Simulation summary

According to r2SCAN, hcp Ru(0001) with an ordered adlayer of one O atom per two primitive surface cells (p(2×1) pattern, 13 Å² surface cell) (remark: the layer's order was imposed) has a mean Ru-O bond length between added atoms and the substrate of 1.99 Å.